{"compound": "Li2PtF6", "space_group": "P42/mnm", "system": "neutral F vacancy (site 1 of 2), 36-atom cell", "method": "r2SCAN", "mean radial shift ⟨Δr⟩ of the defect's first neighbours (negative if inward) [Å]": 0.165, "maximum host-atom displacement Δr_max [Å]": 0.343}
{"compound": "monoclinic Hf₃Si₃N₈", "space_group": "C2, No. 5", "system": "gallium incorporated on the silicon sublattice (Ga_Si) (site 2 of 2), 1 in 6", "method": "MACE-MPA-0 (machine-learned potential)", "substitutional energy [eV]": 1.17}
{"compound": "(101̄1)-oriented rhombohedral TiSrO₃ surface", "space_group": "R3̄, No. 148", "system": "4.4 Å film", "method": "PBEsol", "electron affinity χ [eV]": 1.41, "measured": "TiSrO3 (Pm-3m): electron affinity 3.9 eV"}
{"compound": "(001)-oriented orthorhombic PtZrSi₂ surface", "space_group": "Cmcm, No. 63", "system": "9.8 Å film", "method": "r2SCAN", "average nearest-neighbor distance [Å]": 2.471, "film thickness (nucleus to nucleus) [Å]": 8.037, "shortest interatomic distance d_min [Å]": 2.336}
{"compound": "tetragonal Al₂VTi", "space_group": "P4/mmm, No. 123", "system": "scandium incorporated on the titanium sublattice (Sc_Ti), 1 in 9", "method": "r2SCAN", "substitutional energy [eV]": 0.34}
{"compound": "Ag3In", "space_group": "P63/mmc", "system": "(10-10) surface, 10.2 Å film", "method": "r²SCAN+D3(BJ)+SOC", "remark": "doubtful", "mean density of states in a window of roughly ±0.2 eV centred on E_F [states/eV per atom]": 0.293}
{"compound": "triclinic PtCuF₆", "space_group": "P1̄, No. 2", "system": "vanadium incorporated on the platinum sublattice, 1 in 6", "method": "r²SCAN+rVV10", "remark": "doubtful", "substitutional energy [eV]": -7.90}
{"compound": "c-Zr₃N₄", "space_group": "I4̄3d, No. 220", "system": "potassium incorporated on the zirconium sublattice (K_Zr), 1 in 12", "method": "PBEsol", "substitutional energy [eV]": 7.10}
{"compound": "hexagonal PdVS₂", "space_group": "P6̄m2, No. 187", "system": "neutral palladium vacancy (Vac_Pd), 36-atom cell", "method": "OFR2", "mean density of states in a window of roughly ±0.4 eV centred on E_F [states/eV per atom]": 0.655}
{"compound": "orthorhombic Cu₅Zn₇Ca₂Ge₄", "space_group": "Fmm2, No. 42", "method": "N12", "remark": "doubtful: it includes the strain energy of another functional's geometry", "enthalpy of mixing ΔH_mix from the P4/mmm end members CaCu₆Ge₂ and CaZn₆Ge₂ [meV per atom]": -36.76}
{"compound": "Heusler InAu₂Gd", "method": "HSE06", "calculated band gap E_g [eV]": 0.00}
{"compound": "monoclinic AuCaSrP", "space_group": "Cm, No. 8", "method": "r²SCAN+rVV10", "remark": "doubtful", "m_e* [mₑ]": 0.46}